Calculated properties

We ran r2SCAN on the complex formed by a gallium vacancy defect and a hydrogen interstitial in zinc-blende gallium phosphide (charge -2, C3v symmetry, local vibrational mode: the highest of 3, mainly a stretch of P-H) and found that its fractional contribution of the defect's hydrogen atom to the kinetic energy of the mode is 0.97, its mode KE fraction on one P (1.42 Å from defect H) is 0.03 and its tilt of the defect H atom's oscillation direction away from ⟨111⟩ is 0 deg.
We ran r2SCAN on the complex formed by a carbon-on-arsenic substitution and an arsenic vacancy defect in zinc-blende gallium arsenide in F-43m (charge +2, Cs symmetry, local vibrational mode: the 3rd highest of 3, mainly a stretch of Ga-C) and found that its fractional contribution of the defect's carbon atom to the kinetic energy of the mode is 0.93, its mode KE fraction on one Ga (2.08 Å from defect C) is 0.04 and its tilt of the defect C atom's oscillation direction away from ⟨111⟩ is 9 deg.